DFT results

Compound  Symmetry  System  Functional  Remark  Result
VSi₂  P6₂22  free-standing [21̄1̄0] NW (diameter 0.97 nm), longitudinal transport at 300 K, one 27-atom V₉Si₁₈ unit per period  PBEsol on rescaled r²SCAN geometries  not checked against measurements; partly reconstructed from the ideal cut  G_ball 4.12 G₀; ballistic conductance per unit cross-sectional area 0.430 ×10¹⁵ S/m²; per-area ballistic conductance ratio (G/A)/(G/A)_bulk 0.999; electrical conductivity normalized to the bulk value for the same constant relaxation time 0.984; majority-spin fraction of the ballistic conductance 53 %
IrAl₃  P6₃/mmc  free-standing [101̄0] NW (diameter 0.56 nm), longitudinal transport at 300 K, one 12-atom Al₉Ir₃ unit per period  PBEsol + non-self-consistent spin-orbit coupling on rescaled r²SCAN geometries  not checked against measurements; partly reconstructed from the ideal cut  ballistic conductance at -0.2 eV relative to the Fermi level 1.00 G₀; ballistic conductance at -0.1 eV relative to the Fermi level 0.941 G₀; ballistic conductance at +0.1 eV relative to the Fermi level 0.882 G₀; ballistic conductance at +0.2 eV relative to the Fermi level 0.524 G₀
OsSi  Pm-3m  free-standing 0.47 nm diameter [100] nanowire, 4 atoms per repeat, as Os2Si2, 300 K, current along the wire  PBEsol + non-self-consistent spin-orbit coupling on rescaled r²SCAN geometries  not checked against measurements; run without spin, though it may be magnetic  G_ball 3.33 G₀; ballistic conductance per unit cross-sectional area 1.49 ×10¹⁵ S/m²; per-area ballistic conductance ratio (G/A)/(G/A)_bulk 4.21; electrical conductivity normalized to the bulk value for the same constant relaxation time 2.16
WSi₂  I4/mmm  free-standing [110] NW (diameter 2 nm), longitudinal transport at 300 K, one 106-atom W₃₆Si₇₀ unit per period  r2SCAN meta-GGA  not checked against measurements  ballistic conductance at -0.2 eV relative to the Fermi level 7.22 G₀; ballistic conductance at -0.1 eV relative to the Fermi level 6.92 G₀; ballistic conductance at +0.1 eV relative to the Fermi level 11.2 G₀; ballistic conductance at +0.2 eV relative to the Fermi level 11.6 G₀